Computed values

first transition state (TS1) along the pathway by which HF breaks the Al–Sb bond of Al(OH)2(H2O)-SbH2 (a cluster representing AlSb) in water, 3 further explicit waters, etchant at 1 mol/L, a path on which the metal first binds the new group; at this point: Al-F forms and H transfer / B3LYP-D4/C-PCM / d(Al–Sb) for the bond to the leaving group 2.688 Å / unsigned wavenumber of the imaginary mode 59 cm⁻¹ / Al···F distance for the bond being formed 2.450 Å / angle between the incoming and leaving groups at the reaction center 85 deg